Calculated properties

When IrNa2KO4 [I-4] is calculated with r2SCAN, the E_hull is 101 meV atom⁻¹, the cohesive energy of the solid is 4.02 eV/atom, the calculated density is 4.76 g/cm3, the ΔHf (incl. SOC) is -1.341 eV/atom and the E_coh (SOC) is 3.94 eV/atom.
When CoLa2Ca2 [P4/mmm] is calculated with r2SCAN (remark: metallic, and in good metals electrons carry most of the heat), the bulk modulus divided by modulus of rigidity is 1.76, the longitudinal speed of sound is 3.60 km s⁻¹, the speed of sound (transverse waves) is 2.05 km s⁻¹, the Debye velocity is 2.28 km s⁻¹, the θD is 209 K and the minimum lattice thermal conductivity is 0.41 W/m·K.